CoNi3Sn4 (space group R3)
functional: r2SCAN meta-GGA
density of states at the Fermi energy: 0.466 states/eV per atom

lanthanum titanium aluminum sulfide La2TiAlS6 (space group P4/mmm)
functional: DFT (PBEsol)
density of states at the Fermi energy: 0.432 states/eV per atom

Y6InC2Pb (space group P4/mmm)
functional: DFT-LDA
density of states at the Fermi energy: 0.328 states/eV per atom

PdAuSn8 intermetallic (space group C222)
functional: DFT (PBEsol)
remark: doubtful
density of states at the Fermi energy: 0.446 states/eV per atom

CuSbH4 (space group Cmmm)
functional: rSCAN
density of states at the Fermi energy: 0.186 states/eV per atom

manganese sulfide MnS (space group P6_3/mmc), +1.12% shear strain between [1-100] and [0001]
functional: WC
density of states at the Fermi energy: 0.089 states/eV per atom
max. atomic spin moment ms: 3.675 μB
strain energy per atom: 0.275 meV per atom
τ: 0.511 GPa
observed: unstrained MnS (α, Fm-3m): ordered moment = 5 μB (for Mn, 4.2 K)

PdAg intermetallic (space group P-6m2), on the lattice of AuAg
functional: DFT-LDA
density of states at the Fermi energy: 0.521 states/eV per atom
⟨vF⟩: 6.121 10⁵ m/s

praseodymium nickel titanium oxide Pr2NiTiO6 (space group Fm-3m), at 8 GPa
functional: DFT (PBEsol)
density of states at the Fermi energy: 2.281 states/eV per atom
electron spin polarization in an energy window around EF: 82.37 %
max. atomic spin moment ms: 2.032 μB

TaMoS2Se2 (space group P3m1)
functional: r2SCAN+rVV10
density of states at the Fermi energy: 0.466 states/eV per atom

vanadium boride VB (space group Fm-3m), -2.25% uniaxial strain along [110]
functional: AM05
density of states at the Fermi energy: 0.261 states/eV per atom
⟨vF⟩: 4.462 10⁵ m/s

platinum nickel germanide PtNi3Ge4 (space group Pm), +4.5% biaxial strain in the (001) plane
functional: DFT (PBE)
density of states at the Fermi energy: 0.306 states/eV per atom
strain energy per atom: 32.16 meV per atom
direction-averaged in-plane stress σip (positive for tension): 7.405 GPa

delta′-NbN
functional: r2SCAN meta-GGA
density of states at the Fermi energy: 0.178 states/eV per atom
⟨vF⟩: 4.712 10⁵ m/s

hafnium cobalt platinum silicide HfCoPtSi2 (space group I-4m2)
functional: TPSS
density of states at the Fermi energy: 0.540 states/eV per atom

cubic perovskite SrNbO3 (space group Pm-3m), +2.4% biaxial strain in the (001) plane, other dimensions held
functional: WC
remark: doubtful: the k-mesh, or the interpolation on it, may be too coarse
density of states at the Fermi energy: 0.268 states/eV per atom

SbO2 (space group Fm-3m), at 16 GPa
functional: DFT (PBEsol)
density of states at the Fermi energy: 0.414 states/eV per atom
⟨vF⟩: 4.416 10⁵ m/s

Mg2LiIr3In2 intermetallic (space group P-4m2), on the lattice of Mg2LiNi3In2
functional: DFT (PBE)
density of states at the Fermi energy: 0.252 states/eV per atom

Tl2TaNbS5O (space group Pmmm), at 1 GPa
functional: SCAN
remark: doubtful
density of states at the Fermi energy: 0.174 states/eV per atom

Mn (space group Fm-3m), started as Fmmm
functional: DFT (PBEsol)
density of states at the Fermi energy: 1.451 states/eV per atom
⟨vF⟩: 4.147 10⁵ m/s
ΔE vs. FCC: 0.00 meV per atom

FeZnTe2 (space group R3m)
functional: r2SCAN meta-GGA
remark: not the ground state
density of states at the Fermi energy: 1.476 states/eV per atom
⟨vF⟩: 1.240 10⁵ m/s
electron spin polarization in an energy window around EF: -85.28 %
max. atomic spin moment ms: 3.188 μB

cesium gold titanium fluoride Cs2AuTiF6 (space group Fm-3m), at 3 GPa
functional: rSCAN
density of states at the Fermi energy: 0.585 states/eV per atom

cesium europium gallium hydride CsEuGa4H4 (space group P2/m)
functional: r2SCAN meta-GGA
density of states at the Fermi energy: 0.362 states/eV per atom
electron spin polarization in an energy window around EF: 59.47 %
max. atomic spin moment ms: 6.550 μB

CoRuCu4 intermetallic (space group P4/mmm)
functional: r2SCAN meta-GGA
density of states at the Fermi energy: 0.647 states/eV per atom
electron spin polarization in an energy window around EF: -47.44 %
max. atomic spin moment ms: 2.015 μB

strontium copper nickel arsenide SrCuNiAs2 (space group I-4m2), +3% uniaxial strain along [100]
functional: DFT (PBE)
density of states at the Fermi energy: 0.335 states/eV per atom

lead bismuth vanadium oxide Pb2BiVO6 (space group P4/mmm), at 3 GPa
functional: rev-vdW-DF2
remark: not the ground state; doubtful
density of states at the Fermi energy: 0.143 states/eV per atom